Computed values

PBEsol run on WCo (No. 51), under biaxial strain of +1.5% in the (001) plane finished: lowest zone-centre optic mode frequency (negative when imaginary) = 69.16 cm⁻¹
PBEsol run on W₂IrRh (No. 25) finished: compression modulus = 342 GPa
LDA run on ordered Sn₀.₂Si₀.₃Ge₀.₅ (No. 160) finished: volume per atom = 23.1 Å3/atom
PBEsol run on GaBNP (No. 26) finished: calculated direct band gap = 0.471 eV